1. Hg2Zn4STe5 [Cm], neutral mercury-on-zinc antisite (site 4 of 4), 36-atom cell, from the pure elements: PET-MAD-S 1.6 (machine-learned potential) formation enthalpy 0.94 eV
2. Cd2HgZnTe4 [Pmm2], neutral zinc vacancy, 32-atom cell, from the pure elements: r²SCAN+SOC (remark: doubtful: it includes the strain energy of another functional's geometry) formation enthalpy 2.12 eV
3. CuCoNiS4 [Imma], neutral Co-on-Ni antisite, 28-atom cell, from the pure elements: HSE06 (remark: doubtful: it includes the strain energy of another functional's geometry) formation enthalpy -0.40 eV
4. InGa2N2As [P3m1], neutral nitrogen-on-arsenic antisite (site 1 of 2), 48-atom cell, from the pure elements: r²SCAN+D4 (remark: doubtful: it includes the strain energy of another functional's geometry) formation enthalpy -0.61 eV